First-principles data

According to DFT (PBEsol), Mn2SnS4 (Cmmm) has a magnetic moment of 0.00 μB per atom.